First-principles data

formula & space group & system & method & remark & result \\
\hline
FeB-type hafnium monosilicide & - & - & r²SCAN & - & bulk modulus 163 GPa \\
K3SF & Pm-3m & - & DSH & - & calculated direct gap Eg,dir 4.681 eV; median optical excitation energy 8.406 eV \\
Ir3AlB & R-3m & - & MACE-MPA-0 (machine-learned potential) & - & G_VRH 97.12 GPa; VRH Young's modulus 255.1 GPa; elastic stiffness coefficient c11 429.7 GPa; elastic stiffness coefficient c12 193.1 GPa; elastic stiffness coefficient c13 112.2 GPa; elastic stiffness coefficient c33 376.3 GPa \\
Na12Li2Mn2O9 & P-3 & - & r²SCAN & - & calculated Eg sampled on the k-grid (possibly larger than the full-zone gap, set to 0 when less than 0.1 eV) 0.91 eV \\
Pb4MnSe4Te & I-4 & - & PET-OMat-S (machine-learned potential) & - & elastic stiffness coefficient c44 11.90 GPa; VRH Poisson's ratio 0.321; speed of sound (longitudinal, polycrystalline) 2.647 km s⁻¹; transverse elastic wave velocity in the polycrystal 1.359 km s⁻¹; ΘD (elastic) 143.9 K \\
In2Al3AsP4 & R3m & +1.6% equibiaxial strain in (0001), other strain components zero & HSE06 & - & mean nearest-neighbor separation 2.444 Å; d_min(In–first shell) 2.529 Å; maximum first-shell bond length around indium 2.575 Å \\
Mn3Al2Si & Cmmm & - & LDA & doubtful: it includes the strain energy of another functional's geometry & E_form -0.19 eV atom⁻¹ \\
Ge6Si5C3 & Cm & uniaxially strained by +2% along [001] & GGA-PBEsol & - & volume 16.8 A^3/atom \\
SiO2 & P1 & +2% uniaxial strain along [100] & HSE06 & - & maximum first-shell bond length around silicon 1.636 Å; strain averaged over the two transverse directions -0.419 % \\
Sr2CaBr6 & C2/m & +0.75% uniaxial strain along [001] & HSE06+D3 & - & maximum first-shell bond length around calcium 2.942 Å; strain averaged over the two transverse directions -0.155 % \\
Sr2CN2H2 & P-3m1 & - & PET-OMat-S (machine-learned potential) & - & bulk modulus 44 GPa \\
Li9NS3 & Pm-3m & - & MACE-MPA-0+D3(BJ) (machine-learned potential) & - & volume 11.7 A^3/atom \\